Computed values

[PBEsol] Mn3Co2NiGe6 [#65]: heat of formation = -0.23 eV/atom